aqueous cleavage of the Si-N bond of SiH(OH)2-NHSiH3 (a cluster model of silicon nitride) by the HO2⁻ anion with its O-O bond intact, 3 extra explicit H2O, [etchant] = 1 M, associative pathway; ωB97M-V/SMD//B3LYP-D4 (remark: this method missed its lab check; the change with temperature is unreliable; ωB97M-V's Si-N barriers are far below those from measured etch rates); free energy of activation ΔG_act (80 °C, max. rise from reactants or any prior minimum) 37.4 kJ mol⁻¹; log10(k_Eyring/s⁻¹) per bond at 80 °C with 1 mol/L etchant 7.3
the aqueous cleavage of the Mo-O bond of MoO2(OH)-OMoO2OH (a cluster model of MoO3) by F⁻, 4 further explicit waters, etchant at 1 mol/L, a path on which the metal first binds the new group; ωB97M-V/SMD//B3LYP-D4 (remark: this method missed its lab check; the change with temperature is unreliable; the metal has fewer neighbors than in many solids, so may react far more easily than its film; the metal may hold too few waters; ωB97M-V's barriers on metals are below measured ones; forms with a further bridge, which can be much lower, were left out); free energy of activation ΔG_act (80 °C, max. rise from reactants or any prior minimum) 41.9 kJ mol⁻¹; log10(k_Eyring/s⁻¹) per bond at 80 °C with 1 mol/L etchant 6.7
the aqueous cleavage of the Si-O bond of Si(OH)2F-OSiH3 (a cluster model of SiO2) by OH⁻, 6 further explicit waters, etchant at 1 mol/L, associative path; ωB97M-V/SMD//B3LYP-D4 (remark: this method missed its lab check; the change with temperature is unreliable); free energy of activation ΔG_act (80 °C, max. rise from reactants or any prior minimum) 60.7 kJ mol⁻¹; log10(k_Eyring/s⁻¹) per bond at 80 °C with 1 mol/L etchant 3.9
aqueous oxidation of the Si-H bond of Si(SiH3)(NH2)(OH)-H (a cluster model of silicon with nitrogen) by HO2⁻, 1 M etchant, +3 explicit H2O, multi-step oxidation; ωB97M-V/SMD//B3LYP-D4 (remark: this method missed its lab check; the change with temperature is unreliable; probably overstates the barrier, as another protonated group would leave first; B3LYP-D4 and ωB97M-V disagree, so the saddle may be misplaced; probably too high, as this functional overestimates saddles with a long O-O bond); ΔG‡ at 80 °C (maximum rise in G from the reactants or any prior on- or off-path minimum) 66.0 kJ mol⁻¹; log10(k_Eyring/s⁻¹) per bond at 80 °C with 1 mol/L etchant 3.1
Sc-O bond scission by aqueous OH⁻ in Sc(OH)2(H2O)-OSi(OH)3 (a model cluster for Sc silicate), 3 extra explicit H2O, [etchant] = 1 M, hydrolysis pathway; ωB97M-V/SMD//B3LYP-D4 (remark: this method missed its lab check; the change with temperature is unreliable; the metal has fewer neighbors than in many solids, so may react far more easily than its film; the metal may hold too few waters; ωB97M-V's barriers on metals are below measured ones; forms with a further bridge, which can be much lower, were left out); free energy of activation ΔG_act (80 °C, max. rise from reactants or any prior minimum) 44.1 kJ mol⁻¹; log10(k_Eyring/s⁻¹) per bond at 80 °C with 1 mol/L etchant 6.3
Si–N bond-breaking reaction between H2PO4⁻ and a cluster mimicking silicon nitride (Si(NH2)(OH)2-NHSiH3) under aqueous conditions, 3 extra explicit H2O, [etchant] = 1 M, associative pathway; ωB97M-V/SMD//B3LYP-D4 (remark: this method missed its lab check; the change with temperature is unreliable; probably overstates the barrier, as another protonated group would leave first; ωB97M-V's Si-N barriers are far below those from measured etch rates); free energy of activation ΔG_act (80 °C, max. rise from reactants or any prior minimum) 39.4 kJ mol⁻¹; log10(k_Eyring/s⁻¹) per bond at 80 °C with 1 mol/L etchant 7.0; free energy of activation ΔG_act (160 °C, max. rise from reactants or any prior minimum) 50.6 kJ mol⁻¹; log10(k_Eyring/s⁻¹) per bond at 160 °C with 1 mol/L etchant 6.9
cleavage of the Ta–O bond by HF in water for the TaO(OH)2-OTaO(OH)2 cluster model of Ta2O5, 4 additional explicit water molecules, 1 M etchant, pathway in which the metal first binds the incoming group; ωB97M-V/SMD//B3LYP-D4 (remark: this method missed its lab check; the change with temperature is unreliable; the vibrations don't confirm a saddle; the metal has fewer neighbors than in many solids, so may react far more easily than its film; the metal may hold too few waters; ωB97M-V's barriers on metals are below measured ones; forms with a further bridge, which can be much lower, were left out); free energy of activation ΔG_act (80 °C, max. rise from reactants or any prior minimum) 66.9 kJ mol⁻¹; log10(k_Eyring/s⁻¹) per bond at 80 °C with 1 mol/L etchant 3.0
cleavage of the In–N bond by H3PO4 in water for the In(OH)F(H2O)-NHIn(OH)2(H2O) cluster model of InN, 3 additional explicit water molecules, 1 M etchant, pathway in which the metal first binds the incoming group; ωB97M-V/SMD//B3LYP-D4 (remark: this method missed its lab check; the change with temperature is unreliable; the metal has fewer neighbors than in many solids, so may react far more easily than its film; the metal may hold too few waters; ωB97M-V's barriers on metals are below measured ones; forms with a further bridge, which can be much lower, were left out); ΔG‡ at 80 °C (maximum rise in G from the reactants or any prior on- or off-path minimum) 78.3 kJ mol⁻¹; log10(k_Eyring/s⁻¹) per bond at 80 °C with 1 mol/L etchant 1.3; ΔG‡ at 160 °C (maximum rise in G from the reactants or any prior on- or off-path minimum) 80.7 kJ mol⁻¹; log10(k_Eyring/s⁻¹) per bond at 160 °C with 1 mol/L etchant 3.2